Calculated properties

Q: What does WC give for CdCo3O4 [Pm-3m, #221] (remark: not the ground state)?
A: The net magnetization is 1.10 Bohr magnetons per atom.

Task: estimate the GGA-PBEsol result for the (110) LaCu2F6 surface [C2/m, #12] (3.7 Å film).
Answer: net magnetization 0.11 Bohr magnetons per atom

Q: What does DFT-LDA give for the (10-10) FeCo3Ni8 surface [P-31m, #162] (3.7 Å film)?
A: The net magnetization is 1.17 Bohr magnetons per atom.

Task: estimate the PBEsol+SOC result for TaMoFe4 [P-3m1] (remark: doubtful).
Answer: net magnetization 0.29 Bohr magnetons per atom

Task: estimate the r²SCAN result for the (010) surface of RuCoCu2Al5 [Imm2] (12.3 Å film).
Answer: net magnetization 0.19 Bohr magnetons per atom

Task: estimate the HSE result for the (001) V2TiMoO8 surface [Immm, #71] (9.8 Å film).
Answer: net magnetization 0.33 Bohr magnetons per atom

Task: estimate the DFT-LDA result for the (0001) surface of Fe2Co3 [R-3m] (8.1 Å film).
Answer: net magnetization 2.06 Bohr magnetons per atom

Q: What does N12 give for Cu2FeSnS4 [P-42m]?
A: The net magnetization is 0.49 Bohr magnetons per atom.

Q: What does DFT-LDA give for the (010) surface of MgVO3 [Cmcm] (15.2 Å film)?
A: The net magnetization is 0.20 Bohr magnetons per atom.

Task: estimate the HSE result for the (11-20) KSmS2 surface [R-3m, #166] (4.1 Å film).
Answer: net magnetization 1.25 Bohr magnetons per atom

Q: What does GGA-PBEsol give for HfZrMoO6 [Cm, #8]?
A: The net magnetization is 0.22 Bohr magnetons per atom.

Task: estimate the r²SCAN+rVV10 result for Fe5CoPd4 [Pmmm].
Answer: net magnetization 1.88 Bohr magnetons per atom

Task: estimate the HSE result for the (100) Ba2CrO3F surface [P4/nmm, #129] (5.9 Å film).
Answer: net magnetization 0.43 Bohr magnetons per atom

Q: What does GGA-PBEsol give for the (110) fluorite neptunium(IV) oxide surface (5.6 Å film)?
A: The net magnetization is 1.00 Bohr magnetons per atom.

Task: estimate the GGA-PBEsol result for the (001) Ca2RhF8 surface [C2/m, #12] (4.2 Å film).
Answer: net magnetization 0.09 Bohr magnetons per atom

Q: What does r²SCAN give for VInO3 [R3c]?
A: The net magnetization is 0.40 Bohr magnetons per atom.